Simulation summary

With r²SCAN+rVV10, we obtain for manganese diselenide (MnSe2) (No. 166) an electric field gradient Vzz at Mn of 0.10 ×10²¹ V/m², an asymmetry parameter η of the Mn EFG tensor of 0.09, a size of the Mn NMR quadrupolar coupling CQ of 0.832 MHz, a max. NQR freq. (Mn) of 0.249 MHz, an electric field gradient Vzz at Se of -2.08 ×10²¹ V/m² and an asymmetry parameter η of the Se EFG tensor of 0.02.
Calculations on Ti2Zn3Ga3 (No. 47) with r2SCAN meta-GGA yield an electric field gradient Vzz at Ti of 0.28 ×10²¹ V/m², an asymmetry parameter η of the Ti EFG tensor of 0.76, a size of the Ti NMR quadrupolar coupling CQ of 1.70 MHz and a max. NQR freq. (Ti) of 0.342 MHz.
With r²SCAN+U, we obtain for Na3Cu(NO3)(P2O7)·3H2O (No. 11) an electric field gradient Vzz at Cu of -15.6 ×10²¹ V/m², an asymmetry parameter η of the Cu EFG tensor of 0.02, a size of the Cu NMR quadrupolar coupling CQ of 83.1 MHz, a max. NQR freq. (Cu) of 41.6 MHz, an electric field gradient Vzz at N of -0.46 ×10²¹ V/m² and an asymmetry parameter η of the N EFG tensor of 0.79.
With r²SCAN+rVV10, we obtain for Na2ZrSnSe4 (No. 10) an electric field gradient Vzz at Zr of -6.38 ×10²¹ V/m², an asymmetry parameter η of the Zr EFG tensor of 0.13, a size of the Zr NMR quadrupolar coupling CQ of 27.1 MHz, a max. NQR freq. (Zr) of 8.12 MHz, an electric field gradient Vzz at Sn of 1.96 ×10²¹ V/m² and an asymmetry parameter η of the Sn EFG tensor of 0.00.